Computed values

## Pd$_{8}$SbTe$_{2}$, (100) slab, ca. 7 Å thick, in the ordered crystal's own setting
optB86b-vdW results
DOS within ~0.2 eV of E$_{F}$: 0.396 states/eV per atom

## tetragonal ScZrGe (space group P4/nmm, no. 129), (001) face, 15.0-Å-thick slab
LDA results
DOS within ~0.2 eV of E$_{F}$: 0.730 states/eV per atom

## cubic RhZn (space group Pm$\bar{3}$m, no. 221)
HSE results
DOS within ~0.2 eV of E$_{F}$: 0.371 states/eV per atom
Fermi velocity averaged over the Fermi surface: 9.140 10⁵ m/s

## orthorhombic Ir$_{2}$Ni (space group Pnma, no. 62), (001) face, 7.9-Å-thick slab
HSE results
DOS within ~0.2 eV of E$_{F}$: 1.070 states/eV per atom

## trigonal BaSrPt$_{2}$Ga$_{2}$ (space group P$\bar{3}$m1, no. 164), (11$\bar{2}$0) face, 10.9-Å-thick slab
r²SCAN results
DOS within ~0.2 eV of E$_{F}$: 0.517 states/eV per atom

## tetragonal Ti$_{2}$PdSi$_{2}$ (space group P4/mbm, no. 127), (100) face, 12.4-Å-thick slab
r2SCAN+SOC results
DOS within ~0.2 eV of E$_{F}$: 0.651 states/eV per atom

## tetragonal SrCo$_{2}$GeP (space group I4mm, no. 107), (100) face, 7.5-Å-thick slab
HLE17 results
DOS within ~0.2 eV of E$_{F}$: 0.618 states/eV per atom

## tetragonal La$_{4}$Sc (space group I4/mmm, no. 139), (101) face, 7.2-Å-thick slab
r2SCAN+SOC results
DOS within ~0.2 eV of E$_{F}$: 1.637 states/eV per atom

## tetragonal Ta$_{2}$Se (space group P4/nmm, no. 129), two-dimensional crystal, 3 monolayers
r2SCAN+D3(BJ)+SOC results
DOS within ~0.2 eV of E$_{F}$: 0.591 states/eV per atom

## tetragonal BaRuIrAs$_{2}$ (space group I$\bar{4}$m2, no. 119), (100) face, 8.2-Å-thick slab
r²SCAN results
DOS within ~0.2 eV of E$_{F}$: 0.535 states/eV per atom

## orthorhombic LaCoAl (space group Pbcm, no. 57), (100) face, 11.1-Å-thick slab
r²SCAN results
DOS within ~0.2 eV of E$_{F}$: 0.728 states/eV per atom

## LaTaSi3, (11-20) film, about 9 Å thick (on the ordered crystal's own axes), with Ge for the outermost Si
r²SCAN results
DOS within ~0.2 eV of E$_{F}$: 0.630 states/eV per atom

## tetragonal Hf$_{3}$Mn$_{2}$Ag (space group P4/mmm, no. 123)
r²SCAN results
DOS within ~0.2 eV of E$_{F}$: 0.648 states/eV per atom

## trigonal Ni$_{2}$Ag$_{2}$In$_{5}$Bi (space group P3m1, no. 156)
r2SCAN+rVV10 results
DOS within ~0.2 eV of E$_{F}$: 0.459 states/eV per atom

## rhombohedral Ba$_{2}$NiZn (space group R3m, no. 160)
r2SCAN+rVV10 results
DOS within ~0.2 eV of E$_{F}$: 0.801 states/eV per atom
Fermi velocity averaged over the Fermi surface: 3.005 10⁵ m/s

## trigonal V$_{3}$CoNi$_{2}$Si$_{3}$ (space group P3m1, no. 156), (11$\bar{2}$0) face, 7.4-Å-thick slab
SOGGA results
DOS within ~0.2 eV of E$_{F}$: 0.830 states/eV per atom

## orthorhombic Ag$_{2}$GeTe$_{3}$ (space group Imm2, no. 44), (010) face, 13.1-Å-thick slab
optB88-vdW results
DOS within ~0.2 eV of E$_{F}$: 0.295 states/eV per atom

## tetragonal Hf$_{5}$Ru$_{4}$Co (space group P4/mmm, no. 123), (110) face, 4.5-Å-thick slab
HSE results
DOS within ~0.2 eV of E$_{F}$: 0.451 states/eV per atom

## PtAg, (10$\bar{1}$1) slab, ~9 Å thick ({20-21} of the parent hexagonal lattice), outermost Ag replaced by Cu
HSE results
DOS within ~0.2 eV of E$_{F}$: 0.530 states/eV per atom

## monoclinic Fe$_{5}$Ni (space group C2/m, no. 12)
GGA-PBEsol results
remark: not the ground state
DOS within ~0.2 eV of E$_{F}$: 1.490 states/eV per atom
spin polarization near E$_{F}$: -6.48 %
Hill shear modulus: 163.0 GPa
Hill Young's modulus E$_{H}$: 405.9 GPa
maximum atom-resolved spin moment: 1.270 μ_B
ν$_{VRH}$: 0.245

## monoclinic Sr$_{3}$Rh$_{4}$Zn$_{2}$ (space group C2/m, no. 12), (001) face, 8.3-Å-thick slab
rev-vdW-DF2 results
DOS within ~0.2 eV of E$_{F}$: 1.021 states/eV per atom

## rhombohedral Ag$_{2}$Cu$_{7}$ (space group R$\bar{3}$, no. 148), (11$\bar{2}$0) face, 6.8-Å-thick slab
r²SCAN results
DOS within ~0.2 eV of E$_{F}$: 0.349 states/eV per atom

## Zr2Zn2GaAl, (11-20) film, about 8 Å thick, with Mg for the outermost Al
AM05 results
DOS within ~0.2 eV of E$_{F}$: 0.657 states/eV per atom

## rhombohedral Rh$_{3}$Cu (space group R$\bar{3}$m, no. 166), (11$\bar{2}$0) face, 6.7-Å-thick slab
GGA-PBEsol results
DOS within ~0.2 eV of E$_{F}$: 1.556 states/eV per atom

## triclinic Ag$_{5}$In$_{2}$Sn$_{2}$ (space group P$\bar{1}$, no. 2), (010) face, 10.1-Å-thick slab
PBEsol+D3+SOC results
remark: doubtful
DOS within ~0.2 eV of E$_{F}$: 0.275 states/eV per atom

## Co3Pt2Al (space group P4/mmm)
GGA-PBEsol results
DOS within ~0.2 eV of E$_{F}$: 1.108 states/eV per atom
spin polarization near E$_{F}$: -53.26 %
Hill shear modulus: 108.5 GPa
Hill Young's modulus E$_{H}$: 280.5 GPa
elastic stiffness c11: 393.7 GPa
elastic stiffness c12: 107.2 GPa

## tetragonal manganese disilicide (space group I4/mmm, no. 139), (001) face, 14.6-Å-thick slab
BLYP+SOC results
DOS within ~0.2 eV of E$_{F}$: 0.517 states/eV per atom
maximum atom-resolved spin moment: 0.921 μ_B
maximum absolute local orbital moment: 0.001 μ_B

## CrIr2 (space group P-62m), (10-10) surface, 12.4 Å film
BLYP results
DOS within ~0.2 eV of E$_{F}$: 1.065 states/eV per atom
spin polarization near E$_{F}$: 8.51 %
maximum atom-resolved spin moment: 2.370 μ_B

## Ta2Nb2Ru (space group I4/mmm), (110) surface, 6.8 Å film
r2SCAN+rVV10 results
DOS within ~0.2 eV of E$_{F}$: 0.857 states/eV per atom

## MoPt4 (space group I4/m), (100) surface, 6.2 Å film
HSE results
DOS within ~0.2 eV of E$_{F}$: 0.692 states/eV per atom

## orthorhombic Zr$_{2}$CrN$_{3}$ (space group Immm, no. 71), (010) face, 9.0-Å-thick slab
GGA-PBEsol results
DOS within ~0.2 eV of E$_{F}$: 0.265 states/eV per atom
maximum atom-resolved spin moment: 2.569 μ_B

## tetragonal Ru$_{2}$CoNi$_{2}$Al$_{5}$ (space group P4mm, no. 99), (110) face, 6.2-Å-thick slab
HSEsol results
DOS within ~0.2 eV of E$_{F}$: 0.316 states/eV per atom